ordered Ge0.3125Si0.6875 (space group P1, No. 1) by r2SCAN meta-GGA => first-neighbor distance r(Si–Si) 2.35 Å, minimum Ge–Si interatomic distance 2.39 Å
Sr2Pt4As3 (space group I-4m2, No. 119) by r2SCAN meta-GGA => minimum Pt–As interatomic distance 2.42 Å, minimum Sr–As interatomic distance 3.25 Å